DFT results

BEEF-vdW on rescaled rev-vdW-DF2 geometries predicts that P in place of one Cu atom 2.5 Å below the Cu(110) surface (remark: the same calculation in rev-vdW-DF2 missed its lab check on pure metals) has a substitutional incorporation energy (P source: gaseous PH₃ minus 3/2 H₂, Cu sink: crystalline Cu) of 0.12 eV and an energy of segregation from the corresponding site 3.7 Å deep to this site (negative if favorable) of 0.03 eV. BEEF-vdW on rescaled rev-vdW-DF2 geometries gives substitutional Ni at the Al site 2.1 Å below the Al/Co-terminated CoAl(110) surface (remark: the same calculation in rev-vdW-DF2 missed its lab check on pure metals; magnetic, but relaxed without spin) a substitution energy relative to bulk Al and ferromagnetic bulk Ni of 1.69 eV and an energy of segregation from the corresponding site 4.1 Å deep to this site (negative if favorable) of -0.09 eV. RPBE on rescaled rev-vdW-DF2 geometries predicts that Sb substituting for one Al atom in the outermost atomic layer of Al-terminated Al₃Ti(110) (remark: the same calculation in rev-vdW-DF2 missed its lab check on pure metals) has a substitutional incorporation energy (Sb source: gaseous SbH₃ minus 3/2 H₂, Al sink: crystalline Al) of -1.73 eV and an energy of segregation from the corresponding site 5.4 Å deep to this site (negative if favorable) of -1.11 eV. r²SCAN+rVV10 on rescaled rev-vdW-DF2 geometries gives substitutional Zr on one Al site 2.8 Å below the Al-terminated RuAl(100) surface (remark: the same calculation in rev-vdW-DF2 missed its lab check on pure metals) a Zr-for-Al substitution energy vs. solid zirconium and aluminum of 0.11 eV and an energy of segregation from the corresponding site 5.8 Å deep to this site (negative if favorable) of 0.18 eV. RPBE on r²SCAN geometries predicts that Y-for-Ti substitution in amorphous TiN (mean over sites) (remark: not checked against measurements; a learned potential made the glass) has a site-substitution energy against elemental bulk Y and Ti of 0.42 eV. RPBE on rescaled rev-vdW-DF2 geometries predicts that substitutional Ta on one Si site 1.4 Å below the Si-terminated NiSi₂(111) surface (remark: the same calculation in rev-vdW-DF2 missed its lab check on pure metals) has a Ta-for-Si substitution energy vs. solid tantalum and silicon of 0.97 eV and an energy of segregation from the corresponding site 4.6 Å deep to this site (negative if favorable) of 0.22 eV. BEEF-vdW on rescaled rev-vdW-DF2 geometries predicts that a substitutional N impurity at a lattice site 4.4 Å beneath the (110) surface of Mo (N relaxes off the site) (remark: the same calculation in rev-vdW-DF2 missed its lab check on pure metals) has a substitutional incorporation energy (N source: gaseous NH₃ minus 3/2 H₂, Mo sink: crystalline Mo) of 2.55 eV. RPBE on rescaled rev-vdW-DF2 geometries predicts that W in place of one Ru atom in the top plane of the Ru(10-10) surface (remark: the same calculation in rev-vdW-DF2 missed its lab check on pure metals) has a W-for-Ru substitution energy vs. solid tungsten and ruthenium of -0.04 eV and an energy of segregation from the corresponding site 4.6 Å deep to this site (negative if favorable) of 0.20 eV. DFT (r2SCAN) predicts that Mg-for-Ta substitution in amorphous TaC (mean over sites) (remark: not checked against measurements; a learned potential made the glass) has a site-substitution energy against elemental bulk Mg and Ta of 1.45 eV. r²SCAN+rVV10 on rescaled rev-vdW-DF2 geometries gives a substitutional Al impurity at a lattice site 4.0 Å beneath the (110) surface of Rh (remark: the same calculation in rev-vdW-DF2 missed its lab check on pure metals) an Al-for-Rh substitution energy vs. solid aluminum and rhodium of -2.04 eV. BEEF-vdW on rescaled rev-vdW-DF2 geometries predicts that Ga substituting for one Si atom in the outermost atomic layer of Si-terminated PtSi(011) (axes b < a < c) (remark: the same calculation in rev-vdW-DF2 missed its lab check on pure metals) has a substitutional incorporation energy (Ga source: gaseous GaH₃ minus 3/2 H₂, Si sink: crystalline Si) of -1.80 eV and an energy of segregation from the corresponding site 5.1 Å deep to this site (negative if favorable) of -0.21 eV. RPBE on rescaled rev-vdW-DF2 geometries predicts that a substitutional O impurity at a lattice site 4.6 Å beneath the (110) surface of Nb (O relaxes off the site) (remark: the same calculation in rev-vdW-DF2 missed its lab check on pure metals) has an E_f(O_Nb) referenced to H₂O(g) − H₂(g) and solid Nb of 0.74 eV. r²SCAN+rVV10 on rescaled rev-vdW-DF2 geometries gives a substitutional Mg impurity at a lattice site 2.2 Å beneath the (0001) surface of Ti (remark: the same calculation in rev-vdW-DF2 missed its lab check on pure metals; magnetic, but relaxed without spin) a Mg-for-Ti substitution energy vs. solid magnesium and titanium of 0.73 eV. RPBE on rescaled rev-vdW-DF2 geometries gives substitutional Sb at the Al site 4.2 Å below the Al/Ni-terminated NiAl(110) surface (remark: the same calculation in rev-vdW-DF2 missed its lab check on pure metals) a substitutional incorporation energy (Sb source: gaseous SbH₃ minus 3/2 H₂, Al sink: crystalline Al) of 1.07 eV. r²SCAN+rVV10 on rescaled rev-vdW-DF2 geometries predicts that substitutional Cu at a top-layer Co site of the Co/Si-terminated CoSi₂(110) surface (remark: the same calculation in rev-vdW-DF2 missed its lab check on pure metals) has a Cu-on-Co substitutional formation energy E_form with chemical potentials from the elemental solids (Co ferromagnetic) of 0.45 eV and an energy of segregation from the corresponding site 3.8 Å deep to this site (negative if favorable) of -0.79 eV. RPBE on rescaled rev-vdW-DF2 geometries predicts that substitutional Ag on one Si site 3.2 Å below the Si-terminated Mo₃Si(110) surface (remark: the same calculation in rev-vdW-DF2 missed its lab check on pure metals) has an Ag-for-Si substitution energy vs. solid silver and silicon of 2.64 eV. BEEF-vdW on rescaled rev-vdW-DF2 geometries predicts that Sc-terminated ScSi(010) with one Si atom 2.1 Å below the surface replaced by As (axes c < a < b) (remark: the same calculation in rev-vdW-DF2 missed its lab check on pure metals) has a substitutional incorporation energy (As source: gaseous AsH₃ minus 3/2 H₂, Si sink: crystalline Si) of -0.90 eV and an energy of segregation from the corresponding site 5.4 Å deep to this site (negative if favorable) of 0.00 eV. RPBE on rescaled rev-vdW-DF2 geometries predicts that Si in place of one Ir atom 4.4 Å below the Al/Ir-terminated IrAl(110) surface (remark: the same calculation in rev-vdW-DF2 missed its lab check on pure metals) has a Si-for-Ir substitution energy vs. solid silicon and iridium of 2.91 eV. r²SCAN+rVV10 on rescaled rev-vdW-DF2 geometries gives O in place of one W atom 3.1 Å below the Si-terminated tetragonal WSi2(112) surface (O relaxes off the site) (remark: the same calculation in rev-vdW-DF2 missed its lab check on pure metals) an E_f(O_W) referenced to H₂O(g) − H₂(g) and solid W of 2.55 eV and an energy of segregation from the corresponding site 5.1 Å deep to this site (negative if favorable) of -0.83 eV. RPBE on rescaled rev-vdW-DF2 geometries gives Ni in place of one Ir atom 3.5 Å below the Si-terminated IrSi(011) surface (axes b < a < c) (remark: the same calculation in rev-vdW-DF2 missed its lab check on pure metals) a substitution energy relative to bulk Ir and ferromagnetic bulk Ni of 0.05 eV. r²SCAN+rVV10 on rescaled rev-vdW-DF2 geometries gives Si_Ta defect at a depth of 3.7 Å in N-terminated ε-TaN(101̄1) (remark: the same calculation in rev-vdW-DF2 missed its lab check on pure metals; metastable, as a structure with a displaced host atom lies lower) a Si-for-Ta substitution energy vs. solid silicon and tantalum of 4.84 eV. rev-vdW-DF2 gives substitutional Mo on one Si site 1.9 Å below the Si-terminated NbSi₂(101̄2) surface (remark: this method missed its lab check on pure metals) a Mo-for-Si substitution energy vs. solid molybdenum and silicon of 1.80 eV and an energy of segregation from the corresponding site 4.1 Å deep to this site (negative if favorable) of -0.42 eV. BEEF-vdW on rescaled rev-vdW-DF2 geometries predicts that Si in place of one W atom 4.6 Å below the W(100) surface (remark: the same calculation in rev-vdW-DF2 missed its lab check on pure metals) has a Si-for-W substitution energy vs. solid silicon and tungsten of 0.90 eV. rev-vdW-DF2 predicts that a substitutional Br impurity at a lattice site 2.2 Å beneath the (111) surface of Ir (remark: this method missed its lab check on pure metals) has a formation energy of substitutional Br on the Ir site relative to HBr(g) − 1/2 H₂(g) and Ir(s) of 4.31 eV and an energy of segregation from the corresponding site 4.4 Å deep to this site (negative if favorable) of -0.36 eV. RPBE on rescaled rev-vdW-DF2 geometries predicts that Ti in place of one Ni atom in the top plane of the ferromagnetic Ni(111) surface (remark: the same calculation in rev-vdW-DF2 missed its lab check on pure metals) has a Ti-on-Ni substitutional formation energy E_form with chemical potentials from the elemental solids (Ni ferromagnetic) of -1.24 eV and an energy of segregation from the corresponding site 4.0 Å deep to this site (negative if favorable) of 0.16 eV. rev-vdW-DF2 predicts that W in place of one Si atom 2.5 Å below the Si-terminated tetragonal MoSi2(112) surface (remark: this method missed its lab check on pure metals) has a W-for-Si substitution energy vs. solid tungsten and silicon of 2.08 eV and an energy of segregation from the corresponding site 4.4 Å deep to this site (negative if favorable) of -0.39 eV. r²SCAN+rVV10 on rescaled rev-vdW-DF2 geometries predicts that substitutional Sb on one Al site 4.0 Å below the Al-terminated Al₃Ta(110) surface (remark: the same calculation in rev-vdW-DF2 missed its lab check on pure metals) has a substitutional incorporation energy (Sb source: gaseous SbH₃ minus 3/2 H₂, Al sink: crystalline Al) of 0.63 eV. rev-vdW-DF2 gives bromine substituted for one ruthenium atom 4.2 Å beneath the CsCl-type RuSi(110) surface terminated by both ruthenium and silicon (remark: this method missed its lab check on pure metals) a formation energy of substitutional Br on the Ru site relative to HBr(g) − 1/2 H₂(g) and Ru(s) of 6.49 eV. r²SCAN+rVV10 on rescaled rev-vdW-DF2 geometries predicts that substitutional Sn at the Ni site 5.0 Å below the Ni/Si-terminated NiSi(010) surface (axes b < a < c) (remark: the same calculation in rev-vdW-DF2 missed its lab check on pure metals) has a substitution energy (Sn taken from solid α-Sn, Ni returned to ferromagnetic solid Ni) of 4.21 eV. BEEF-vdW on rescaled rev-vdW-DF2 geometries gives Ti in place of one Si atom in the top plane of the Si/Ti-terminated Ti5Si3(0001) surface (remark: the same calculation in rev-vdW-DF2 missed its lab check on pure metals) a Ti-for-Si substitution energy vs. solid titanium and silicon of 2.56 eV and an energy of segregation from the corresponding site 5.1 Å deep to this site (negative if favorable) of -0.47 eV. rev-vdW-DF2 predicts that a substitutional Ag atom in the top layer of Ta(110) (remark: this method missed its lab check on pure metals) has an Ag-for-Ta substitution energy vs. solid silver and tantalum of -0.05 eV and an energy of segregation from the corresponding site 4.6 Å deep to this site (negative if favorable) of -0.70 eV. r²SCAN+rVV10 on rescaled rev-vdW-DF2 geometries predicts that N in place of one Ti atom 4.2 Å below the TiN(100) surface (N relaxes off the site) (remark: the same calculation in rev-vdW-DF2 missed its lab check on pure metals; run without spin, though it may be magnetic) has a substitutional incorporation energy (N source: gaseous NH₃ minus 3/2 H₂, Ti sink: crystalline Ti) of 7.68 eV.